Computed values

Task: estimate the LAK on r2SCAN geometries result for a Zn atom (bonded to 5 O; 2.13 Å from the defect) at an O vacancy (charge +2; the missing O was bonded to 1 In, 1 Ga and 2 Zn; nearest metals Zn at 2.0 Å, Ga at 2.1 Å, Zn at 2.1 Å, In at 2.9 Å and Zn at 3.1 Å) in underdense amorphous InGaZnO4 of density 4.75 g/cm³ (remark: such values missed their lab check; a learned potential made the glass).
Answer: C_Q(⁶⁷Zn) -25.1 MHz